DFT results

PBEsol ΔSCF on r²SCAN+rVV10 geometries run on bare, unpassivated (0001) surface of the α polymorph of Al₂O₃, surface Al atom (bonded to 3 O, and to S of the adsorbate; 0.5 Å above the adsorbate-free surface's top heavy atom) beside intact adsorbed COS, surface coverage 0.73 nm⁻² (remark: its lab check passed, but had no case like this) finished: Al 2p3/2 relative binding energy (substrate line set to zero) = 0.56 eV
HSE06 ΔSCF on r²SCAN+rVV10 geometries run on AlN(0001), with three F for every four top Al atoms, surface Al atom (bonded to F and 3 N; 1.7 Å below the adsorbate-free surface's top heavy atom) beside intact adsorbed GaMe3, coverage 1.00 per nm² (remark: its lab check passed, but had no case like this; the slab has an unscreened polarization field; the slab's own field lowers the top's lines by roughly 0.55 eV against the substrate's; at best metastable, as a reacted form is lower; a bond of the surface opens) finished: Al 2p3/2 relative binding energy (substrate line set to zero) = -0.45 eV